DFT results

| Crystal | System | Theory | Remark | Shortest C-Ge bond length between adsorbate and surface [Å] | Shortest C-Si bond length between adsorbate and surface [Å] | Shortest C-H bond length between adsorbate and surface [Å] |
|---|---|---|---|---|---|---|
| CF adsorbed on Si0.5Ge0.5(100)-(2×1), with one H on each dimer atom | coverage 0.82 per nm², reacted: CHF (with H from the surface, on Ge and Si) | r2SCAN+rVV10 | one random arrangement of the alloy | 2.02 | 1.92 | 1.10 |